Simulation summary

Task: estimate the HSE06 with independent particles, at long wavelengths result for the zinc aluminum telluride ZnAl2Te4 (Pc).
Answer: zero-frequency IPA birefringence from the HSE06 band structure 0.022 and long-wavelength refractive index (HSE06-IPA) 2.62

Q: What does HSE06 with independent particles, at long wavelengths give for the magnesium palladium oxide MgPdO3 (P21/c)?
A: The zero-frequency IPA birefringence from the HSE06 band structure is 0.042 and the long-wavelength refractive index (HSE06-IPA) is 2.57.

Q: What does HSE06 with independent particles, at long wavelengths give for ordered Al2Ge0.5Si0.5Te (Cm)?
A: The zero-frequency IPA birefringence from the HSE06 band structure is 0.136 and the long-wavelength refractive index (HSE06-IPA) is 3.12.